First-principles data

hexagonal Ni3InBi in P-6m2, hexagonal, neutral nickel-on-indium antisite defect (NiIn), 30-atom supercell, referenced to the pure elements | MACE-MPA-0 (machine-learned potential) | defect formation energy: 1.89 eV
wurtzite silicon carbide, (10-10)-oriented surface, H-terminated 13.3 Å slab | DFT (LDA) | calculated VBM–CBM gap: 2.46 eV [experiment: bulk SiC (2H, P63mc): band gap 3.2 eV]
fcc copper, (110)-oriented surface, 6.3 Å thick film | DFT-r2SCAN (remark: doubtful: it includes the strain energy of another functional's geometry) | E_surf: 1.79 J m⁻² [experiment: Cu (Fm-3m): mean surface energy 1.65 J/m² (solid-vapor)]
hexagonal TiTaSi2 in P-6m2, hexagonal, (11-20)-oriented surface, 5.8 Å thick film | DFT-PBEsol | WF: 3.54 eV
α-LiH2N, neutral lithium vacancy defect (VLi) (14-fold site), 32-atom supercell, referenced to the pure elements | DFT (LDA) (remark: doubtful: it includes the strain energy of another functional's geometry) | defect formation energy: 3.65 eV
trigonal ordered In0.75Ga0.25P0.5As0.5 in P3m1, trigonal, neutral arsenic vacancy defect (VAs) (next to 1 Ga and 3 In), supercell of 32 atoms | DFT-PBEsol (remark: doubtful) | net μ_spin per cell: 0.332 Bohr magnetons | largest atomic spin magnetic moment: 0.035 Bohr magnetons
hexagonal MgBi in P-6m2, hexagonal, (11-20)-oriented surface, 3.6 Å thick film | DFT (LDA) | WF: 3.80 eV
PdSeO3 (palladium selenite), neutral selenium vacancy defect (VSe) in a sheet, supercell of 20 atoms | DFT-PBE | thickness d from the bottommost to the topmost atom: 3.922 angstrom | average outward breathing displacement of the defect's nearest neighbours: -0.220 angstrom | largest displacement of a host atom: 0.757 angstrom